transition-state theory on rev-vdW-DF2//r2SCAN+rVV10 predicts that the reaction EtOH → OEt* + H* (by O-H scission, opening one of the surface's Si-O bonds; EtOH = ethanol) on methylated a-SiO2 (SiOCH model) with 2.8 Si-CH3 and 1.4 OH per nm² (1.45 nm² cell, gas at 10 Pa) (remark: this method missed its lab check on sticking probabilities; one patch of a glass that a learned potential made; the slab may have a lower form) has an Arrhenius activation energy for reaction from the adsorbed state (250 °C) of 0.86 eV, a log10 k_fwd (k_fwd in s⁻¹, adsorbed reactant) at 250 °C of 3.4, a log10 kr (reverse reaction, kr in s⁻¹) at 250 °C of 5.1 and a lg(rf / s⁻¹) per site, reverse reaction excluded, T = 250 °C of -2.7.